First-principles data

Q: What does RPBE//rev-vdW-DF2 give for the reaction Ru(EtCp)(dmpd)* → Ru(dmpd)* + (EtCp)* on Ru(0001) precovered with 7.5 O per nm² (1.59 nm² cell, dmpd: 2,4-dimethylpentadienyl) (remark: DFT didn't follow the whole path; the reactant is unbound in this method, so this means little)?
A: The transition-state energy relative to the adsorbed reactant is 1.59 eV.

Q: What does r2SCAN+rVV10//rev-vdW-DF2 give for breakdown of CH2NH already adsorbed on Al/Co-terminated CoAl(110) into CH2* and NH* (remark: the same calculation in rev-vdW-DF2 missed its lab check; the slab's lower magnetic state isn't used)?
A: The transition-state energy relative to the adsorbed reactant is 1.15 eV and the transition-state energy relative to the gas-phase reactant is -1.22 eV.

Q: What does rev-vdW-DF2 give for the reaction Mo(N(CH3)2)3(NH3)* → Mo(N(CH3)2)2(NH3)* + N(CH3)2* on Mo/N-terminated β-Mo2N(001) (remark: this method missed its lab check)?
A: The transition-state energy relative to the adsorbed reactant is 0.17 eV.

Task: estimate the optB88-vdW//rev-vdW-DF2 result for dissociation of adsorbed Si2H6 into 2 adsorbed SiH3 on the Si-terminated tetragonal WSi2(112) surface (remark: the same calculation in rev-vdW-DF2 missed its lab check).
Answer: transition-state energy relative to the adsorbed reactant 0.66 eV and transition-state energy relative to the gas-phase reactant 0.19 eV

Q: What does rev-vdW-DF2 give for the elementary step Ti(CH2)Cl3* + * → TiCl3* + CH2* on Al-terminated Al3Ti(110) (remark: this method missed its lab check)?
A: The transition-state energy relative to the adsorbed reactant is 0.70 eV.

Q: What does optB88-vdW//rev-vdW-DF2 give for the reaction SiCl2* → SiCl* + Cl* on Si-terminated TiSi(210) (axes b < c < a) (remark: the same calculation in rev-vdW-DF2 missed its lab check)?
A: The transition-state energy relative to the adsorbed reactant is 0.11 eV and the transition-state energy relative to the gas-phase reactant is -2.31 eV.

Q: What does optB88-vdW//rev-vdW-DF2 give for H scission step BHOC(CH3)(CHC(CH3)(O))* → BOC(CH3)(CHC(CH3)(O))* + H* on the (110) facet of Mo (remark: the same calculation in rev-vdW-DF2 missed its lab check)?
A: The transition-state energy relative to the adsorbed reactant is 0.33 eV.

Q: What does rev-vdW-DF2 give for chlorine transfer from adsorbed SiBrCl to the Si-terminated (10-11) surface of hexagonal MoSi2 to form adsorbed SiBr (remark: this method missed its lab check)?
A: The transition-state energy relative to the adsorbed reactant is 0.22 eV.

Q: What does r2SCAN+rVV10//rev-vdW-DF2 give for the reaction Ti(NH3)Br4* → Ti(NH3)Br3* + Br* on N/Ti-terminated TiN(100) (remark: the same calculation in rev-vdW-DF2 missed its lab check)?
A: The transition-state energy relative to the adsorbed reactant is 0.73 eV.

Q: What does RPBE//rev-vdW-DF2 give for the reaction Rh(MeCp)(chd)* → Rh(cyclo[CH2CHCHCHCHCH])(MeCp)* + H* on Rh(111) (chd: 1,3-cyclohexadiene) (remark: the reactant is unbound in this method, so this means little)?
A: The transition-state energy relative to the adsorbed reactant is 0.61 eV.

Task: estimate the r2SCAN+rVV10//rev-vdW-DF2 result for the dissociation step *Si(CH3)(CHCH2) → *SiCH3 + *CH2CH on the (111) facet of Cu (remark: the same calculation in rev-vdW-DF2 missed its lab check; the saddle has no imaginary mode on a rigid slab).
Answer: transition-state energy relative to the adsorbed reactant 0.57 eV

Q: What does r2SCAN+rVV10//rev-vdW-DF2 give for the reaction TiBr4* → TiBr3* + Br* on Si/Ti-terminated C54-TiSi2(131) (axes a < b < c) (remark: the same calculation in rev-vdW-DF2 missed its lab check; it probably has a faster way to split)?
A: The transition-state energy relative to the adsorbed reactant is 0.33 eV and the transition-state energy relative to the gas-phase reactant is -3.44 eV.

Q: What does RPBE//rev-vdW-DF2 give for splitting of chemisorbed AlH3Cl into adsorbed AlH3 and a chlorine adatom on Al-terminated θ-CuAl2(001)?
A: The transition-state energy relative to the adsorbed reactant is 0.31 eV.

Task: estimate the RPBE//rev-vdW-DF2 result for the reaction CH2CH* → C2H2* + H* on Sc/Si-terminated ScSi(010) (axes c < a < b).
Answer: transition-state energy relative to the adsorbed reactant 1.40 eV

Task: estimate the rev-vdW-DF2 result for the reaction Al(Me-amd)(C2H5)* → Al(C2H5)* + Me-amd* on Al/Rh-terminated RhAl(110) (Me-amd: N,N'-dimethylacetamidinate) (remark: this method missed its lab check).
Answer: transition-state energy relative to the adsorbed reactant 0.38 eV

Q: What does rev-vdW-DF2 give for the reaction SiCl3OH* → SiCl3* + OH* on Ru/Si-terminated CsCl-type RuSi(110) (remark: this method missed its lab check; DFT didn't follow the whole path)?
A: The transition-state energy relative to the adsorbed reactant is 0.74 eV and the transition-state energy relative to the gas-phase reactant is 0.17 eV.